DFT results

compound	space group	functional	volume [Å³ per atom]
Cd$_{6}$SSe$_{5}$	P3m1	r²SCAN	28.3
TiCu$_{2}$Au	F$\bar{4}$3m	EAM (force field)	15.0